An O atom (neighbours In at 2.05 Å (which has 5 O), In at 2.09 Å (5 O), In at 2.17 Å (5 O); 2.78 Å from the defect) at an O vacancy (charge +2; the missing O was bonded to 4 In; nearest metals In at 2.1 Å, In at 2.2 Å, In at 2.9 Å, In at 3.0 Å and In at 3.9 Å) in a-In2O3 was studied in r2SCAN with half a core hole (remark: such values missed their lab check; a learned potential made the glass), where its shift of the onset of the O K-edge absorption (relative to the same atom without the defect) equals -0.15 eV and its shift of the centroid of the O K-edge absorption (relative to the same atom without the defect) equals -0.03 eV. An O atom (neighbours Zn at 1.92 Å (which has 4 O), In at 2.18 Å (6 O), In at 2.23 Å (5 O), In at 2.38 Å (3 O); 3.76 Å from the defect) at an O vacancy (charge 0; the missing O was bonded to 2 In and 1 Zn; nearest metals In at 1.7 Å, Zn at 2.0 Å, In at 2.2 Å, In at 3.1 Å and Zn at 3.8 Å) in amorphous In-Zn-O with In:Zn = 1:1 was studied in LAK with a full core hole on r2SCAN geometries (remark: such values missed their lab check; a learned potential made the glass), where its shift of the onset of the O K-edge absorption (relative to the same atom without the defect) equals -0.18 eV and its shift of the centroid of the O K-edge absorption (relative to the same atom without the defect) equals -0.04 eV. Within LAK with a full core hole on r2SCAN geometries, an O atom (of a hydroxyl; neighbours Ga at 2.01 Å (which has 5 O), Zn at 2.01 Å (4 O), Zn at 2.10 Å (5 O); H at 0.971 Å; 0.97 Å from the defect) at interstitial H (charge +1; as a hydroxyl; nearest metals Ga at 2.4 Å, Zn at 2.4 Å, Zn at 2.5 Å, Zn at 2.8 Å and Ga at 2.9 Å) in a-InGaZnO4 (remark: such values missed their lab check; a learned potential made the glass) is found to have a shift of the onset of the O K-edge absorption (relative to the same atom without the defect) of 1.74 eV and a shift of the centroid of the O K-edge absorption (relative to the same atom without the defect) of 0.84 eV. An O atom (neighbours Ga at 1.83 Å (which has 4 O), Zn at 2.16 Å (5 O), Zn at 2.18 Å (5 O), In at 2.19 Å (5 O); 3.35 Å from the defect) at an O vacancy (charge +2; the missing O was bonded to 2 In and 2 Zn; nearest metals Zn at 1.7 Å, In at 2.6 Å, Ga at 3.0 Å, Zn at 3.1 Å and Zn at 3.2 Å) in In-Ga-Zn oxide (amorphous, 1:1:2 metal atomic ratio) was studied in r2SCAN with a full core hole (remark: such values missed their lab check; a learned potential made the glass; includes a lasting rearrangement of the glass), where its shift of the onset of the O K-edge absorption (relative to the same atom without the defect) equals -0.37 eV and its shift of the centroid of the O K-edge absorption (relative to the same atom without the defect) equals 0.11 eV. Within LAK with a full core hole on r2SCAN geometries, an O atom (neighbours Ga at 1.83 Å (which has 3 O), Zn at 2.04 Å (4 O), Zn at 2.12 Å (4 O), Zn at 2.21 Å (3 O); 2.49 Å from the defect) at an O vacancy (charge 0; the missing O was bonded to 1 Ga and 3 Zn; nearest metals Zn at 1.4 Å, Zn at 1.6 Å, Zn at 2.0 Å, Ga at 2.5 Å and Zn at 2.9 Å) in amorphous In-Ga-Zn oxide (In:Ga:Zn = 1:3:6) (remark: such values missed their lab check; a learned potential made the glass) is found to have a shift of the onset of the O K-edge absorption (relative to the same atom without the defect) of -0.90 eV and a shift of the centroid of the O K-edge absorption (relative to the same atom without the defect) of -0.24 eV. Within r2SCAN with a full core hole, an O atom (neighbours Ga at 2.01 Å (which has 5 O), In at 2.03 Å (4 O), In at 2.27 Å (5 O), In at 2.27 Å (5 O); 2.59 Å from the defect) at an O vacancy (charge 0; the missing O was bonded to 4 In; nearest metals In at 1.7 Å, In at 1.9 Å, In at 2.4 Å, In at 2.7 Å and In at 3.6 Å) in In-Ga-Zn oxide (amorphous, 2:1:1 metal atomic ratio) (remark: such values missed their lab check; a learned potential made the glass) is found to have a shift of the onset of the O K-edge absorption (relative to the same atom without the defect) of -0.40 eV and a shift of the centroid of the O K-edge absorption (relative to the same atom without the defect) of -0.22 eV. An O atom (of a hydroxyl; neighbours Zn at 2.04 Å (which has 5 O), Zn at 2.10 Å (4 O), In at 2.32 Å (6 O); H at 0.970 Å; 0.97 Å from the defect) at interstitial H (charge +1; as a hydroxyl; nearest metals Zn at 2.4 Å, Zn at 2.4 Å, Zn at 2.4 Å, In at 2.5 Å and In at 2.7 Å) in amorphous In-Zn oxide (In:Zn = 1:3) was studied in r2SCAN with half a core hole (remark: such values missed their lab check; a learned potential made the glass), where its shift of the onset of the O K-edge absorption (relative to the same atom without the defect) equals 2.21 eV and its shift of the centroid of the O K-edge absorption (relative to the same atom without the defect) equals 1.06 eV. Within r2SCAN with a full core hole, an O atom (of a hydroxyl; neighbours Zn at 2.03 Å (which has 4 O), In at 2.36 Å (6 O), In at 2.39 Å (6 O); H at 0.969 Å; 0.97 Å from the defect) at interstitial H (charge +1; as a hydroxyl; nearest metals Zn at 2.4 Å, In at 2.7 Å, Ga at 2.8 Å, In at 2.8 Å and Zn at 3.0 Å) in In-Ga-Zn oxide (amorphous, 5:1:3 metal atomic ratio) (remark: such values missed their lab check; a learned potential made the glass) is found to have a shift of the onset of the O K-edge absorption (relative to the same atom without the defect) of 1.61 eV and a shift of the centroid of the O K-edge absorption (relative to the same atom without the defect) of 0.31 eV.